DFT results

ZB GaAs, Ga vacancy next to antisite As on the Ga sublattice (V_Ga–As_Ga), charge 0, spin 1/2, about C1 symmetry, nucleus: As with 4 Ga at 2.46 to 2.48 Å, 4.06 Å from the atom with the most spin
functional: HSE06
remark: probably depends on the cell's size
quadrupole coupling eQVzz/h of ⁷⁵As: 24.4 MHz
field-gradient asymmetry η: 0.47
net spin on the atom (in its Voronoi cell): 0.044 electrons
net s spin on the atom (in its PAW sphere): 0.001 electrons
net p spin on the atom (in its PAW sphere): 0.026 electrons